First-principles data

compound, symmetry, method, E_f [eV per atom]
hexagonal CaAlGe, "P-6m2, no. 187", PBEsol, -0.47